According to DFT (r2SCAN), Cd4Bi3SbO14 (space group C2/m) has a mass density of 7.923 g cm⁻³, an average nearest-neighbor distance ⟨d_NN⟩ of 2.097 Å, a cell length a of 12.89 Å, a b of 7.527 Å, a cell parameter along the c axis of 7.501 Å and an interaxial angle β in the conventional cell of 125.0 deg. According to DFT (r2SCAN), HfNi₃PdSb₄Ti₂ (space group #6) has a mass density of 8.486 g cm⁻³, an average nearest-neighbor distance ⟨d_NN⟩ of 2.575 Å, a cell length a of 6.716 Å, a b of 4.127 Å, a cell parameter along the c axis of 7.368 Å and an interaxial angle β in the conventional cell of 90.69 deg. At the DFT (r2SCAN) level, CsScCdF6 (space group P312) shows a mass density of 3.648 g cm⁻³, an average nearest-neighbor distance ⟨d_NN⟩ of 2.166 Å, a cell length a of 5.837 Å, a cell parameter along the c axis of 6.236 Å and a mean bond length between the Cd site and its 6 nearest neighbours of 2.245 Å. At the r2SCAN+rVV10 level, C₆H₈Cl₂N₂Ni (space group #13) shows a mass density of 1.940 g cm⁻³, an average nearest-neighbor distance ⟨d_NN⟩ of 1.256 Å, a cell length a of 6.806 Å, a b of 10.19 Å, a cell parameter along the c axis of 6.651 Å and an interaxial angle β in the conventional cell of 118.1 deg.